DFT results

Crystal & Space group & System & Method & Surface energy [J/m^2] \\
\hline
CaMnGe2O6 & C2/c & (110) surface & r2SCAN+U & 0.8 \\
SrRuO3 & Pnma & (121) surface & DFT-r2SCAN & 1.4 \\
gittinsite (CaZrSi$_{2}$O$_{7}$) & - & (110) face & r2SCAN+rVV10 & 1.7 \\
indium aluminum phosphide (In$_{2}$AlP$_{3}$) & Imm2, orthorhombic & (010) face & DFT-r2SCAN & 0.8 \\